Simulation summary

Task: estimate the rev-vdW-DF2 result for Sb3SeS2 (space group P1).
Answer: calculated band gap 0.00 eV

Q: What does DFT (PBEsol) give for a (001)-oriented surface of CaZnP (space group C2/m) (12.5 Å slab)?
A: The calculated band gap is 0.83 eV.